First-principles data

r2SCAN run on Mg2Pb3S3Se2 (R-3m), (11-20) surface, 4.0 Å film finished: specific surface energy = 0.22 J/m2
HSE06 run on YNbO4 (I41/amd) finished: average electron effective mass = 0.97 m0
r2SCAN run on Ga2HfY2, (100) film, roughly 14 angstroms thick, using the ordered phase's crystallographic axes, outermost gallium atoms replaced by lead finished: D(E) averaged from about 0.2 eV below to about 0.2 eV above E_F = 0.976 states/eV per atom
HSE06 run on As2BaO8Ti (C2/m) finished: calculated width of the largest electronic gap close to E_F = 4.440 eV, calculated electronic gap between occupied and empty levels = 4.440 eV
HSE06 run on Au2CuTe4 (C2/m) finished: D(E) averaged from about 0.2 eV below to about 0.2 eV above E_F = 0.391 states/eV per atom
r²SCAN+D3(BJ)-ATM run on In5N3P2 (R3m), (11-20) face, 3.7 Å thick film finished: electron affinity = 3.89 eV
SevenNet-0 (machine-learned potential) run on BiSbO3 (P21) finished: bulk modulus B = 24 GPa
PBEsol run on CoHf2Ni6 (C2/m) finished: total magnetic moment per atom = 0.05 μ_B/atom
PET-MAD-S 1.6 (machine-learned potential) run on Cu2Ga2Y (P4/nmm), neutral antisite Ga on the Cu sublattice (4-fold site), vs. pure elements, 30 atoms/cell finished: ΔE_f = -0.41 eV
r2SCAN run on K2PbSeTe (P2_1/m), (010) face, 6.8 Å thick film finished: IP = 4.03 eV
BEEF-vdW run on FeLaSi2 (Cmcm) finished: D(E) averaged from about 0.2 eV below to about 0.2 eV above E_F = 0.545 states/eV per atom
r2SCAN run on Pt2SrZr (P4/mmm) finished: formation energy from the elements = -0.99 eV per atom
r2SCAN run on FePdSi2Y (I-4m2), neutral Fe vacancy, 25-atom supercell finished: D(E) averaged from about 0.4 eV below to about 0.4 eV above E_F = 0.492 states/eV per atom
r2SCAN run on Ga4TaZn2 (I4/mmm), substitutional Pb on the Ga site, 1 out of 16 finished: unit-cell parameter a = 5.587 Å, lattice constant c = 7.716 Å, avg. dopant–NN distance (10 neighbors) = 2.916 Å, relative change in mean atomic volume = 2.940 %
HSE06 run on LiSr4Fe3O12 (Im-3m), neutral O vacancy (next to 2 Fe), 40-atom cell finished: largest atomic spin magnetic moment = 3.048 μ_B
r²SCAN+SOC run on C2InMgZr4 (P-6m2), neutral antisite Mg on the Zr sublattice (site 2 of 2), vs. pure elements, 32 atoms/cell (remark: doubtful: it includes the strain energy of another functional's geometry) finished: ΔE_f = 1.73 eV
r2SCAN run on V5S8 (pentavanadium octasulfide) (C2/m), substitutional Cu on the vanadium site (site 1 of 3), 1 out of 10 finished: D(E) averaged from about 0.4 eV below to about 0.4 eV above E_F = 0.397 states/eV per atom, degree of spin polarisation around E_F = 84.11 %, total magnetic moment per cell = 14 μ_B, largest atomic spin magnetic moment = 1.905 μ_B
r²SCAN-L run on Al3Ni2Pd (P4/mmm) finished: D(E) averaged from about 0.2 eV below to about 0.2 eV above E_F = 0.395 states/eV per atom
SevenNet-l3i5 (machine-learned potential) run on ordered Ge0.75Sn0.25Pb (Cm) (remark: doubtful: it relaxed to a cell whose proportions differ from the given one's by over 8%) finished: shear modulus (VRH average) = 3.24 GPa, E_Hill = 9.45 GPa, highest zone-center phonon frequency of the computed cell = 207.8 cm^-1, energy of mixing ΔE_mix (reference states: Ge3Sn5 and Ge3Pb5, both in space group Fmm2) = 18.98 meV per atom, Poisson's ratio ν_H in the Hill approximation = 0.458, aggregate compressional wave velocity V_P = 2.450 km/s
r2SCAN run on ordered Cs2K0.5Na0.5As (P-6m2) (remark: doubtful) finished: hole effective mass (harmonic mean over directions) = 2.406 m0
r²SCAN+D3(BJ) run on VIr7 (Fm-3m), neutral N interstitial, 32-atom cell, Ir-rich finished: ΔE_f = 2.19 eV
r2SCAN run on AlBa2Te4 (P2_1/m) (remark: doubtful: the k-points may have missed a band edge, or a crossing of bands) finished: D(E) averaged from about 0.4 eV below to about 0.4 eV above E_F = 0.033 states/eV per atom
PBEsol0 run on AsBO5Pb (P3_1), neutral O vacancy (site 3 of 5), 24-atom supercell finished: calculated width of the largest electronic gap close to E_F = 5.397 eV, calculated electronic gap between occupied and empty levels = 5.397 eV
rev-vdW-DF2 run on Ta2Nb9 (C2/m), neutral Nb vacancy (site 3 of 5), 33-atom cell finished: D(E) averaged from about 0.4 eV below to about 0.4 eV above E_F = 1.351 states/eV per atom
PBEsol run on CuRbS3U (Cmcm), substitutional Se on the S site (5-fold site), 1 out of 18 finished: substitution energy E_sub = 0.40 eV
r2SCAN run on La2PdCu3Ge4 (P-4m2), neutral Cu-on-La antisite, 30-atom cell finished: average outward breathing displacement of the defect's nearest neighbours = -0.017 Å, largest host-atom relaxation distance = 0.073 Å
MACE-MPA-0 (machine-learned potential) run on Heusler Co2MnSi, substitutional Pd on the Co site, 1 out of 16 finished: substitution energy E_sub = 0.77 eV
PBEsol run on Sc3Ni7B2 (C2/m), neutral N interstitial, 36-atom cell finished: D(E) averaged from about 0.4 eV below to about 0.4 eV above E_F = 0.548 states/eV per atom
r²SCAN+D3(BJ) run on TiSSe (Cmc21) finished: V/N = 20.7 Å^3/atom
r2SCAN run on Pt3RuSi4Zr2 (P-4m2) finished: unit-cell parameter a = 3.914 Å, lattice constant c = 10.43 Å
HSE06 run on CaPt2ScTi (I-4m2), (100) face, 6.6 Å thick film finished: WF = 3.61 eV
HSE06 run on AsCl6Na2Rb (R-3) (remark: doubtful) finished: average electron effective mass = 1.28 m0